First-principles data

1. Co2AgAl3 (P4/mmm), neutral Al-on-Co antisite, 24-atom cell, from the pure elements: SevenNet-l3i5 (machine-learned potential) formation energy 1.71 eV
2. Sn2FeLiO6 (R3): DFT (r2SCAN) volume 11.1 Å³ per atom
3. Y2SrS3 (P-3m1): DFT (r2SCAN) density of states within about 0.2 eV of the Fermi level 0.319 states/eV per atom
4. RbKSe5 (Cm): DFT-PBEsol formation energy -0.59 eV per atom
5. AgNi2Te3 (P-3m1), neutral antisite Ag on the Ni sublattice (AgNi) (next to 6 Te), pure-element reservoirs, 36-atom supercell: DFT-PBEsol formation energy 0.46 eV
6. Ti5Zr3N8 (F222), B on the N site (BN) (site 2 of 5), 1/16 substitution: hybrid DFT (HSE06) density of states within about 0.4 eV of the Fermi level 0.322 states/eV per atom
7. GaS (R-3m), Ti on the Ga site (TiGa), 1/14 substitution: rVV10 substitution energy 0.21 eV
8. Pd2CeSi2(100) surface (I4/mmm), 6.2 Å thick film: PBEsol+SOC work function 3.98 eV
9. AgNCO (P21/m), sheet, 1 layer: rVV10 ionization potential 7.24 eV
10. AlYLaMg (F-43m): DFT-PBEsol lattice constant a 7.465 Å
11. SnMg4GeO8 (F-43m): MACE-MPA-0 (machine-learned potential) formation energy -2.42 eV per atom
12. Cs2TeCl4Br2(100) surface (I4/mmm), 7.5 Å thick film: hybrid DFT (HSE06) mean distance to the nearest neighbour 2.821 Å, distance between the film's outermost nuclei 7.296 Å, shortest distance between two atoms 2.486 Å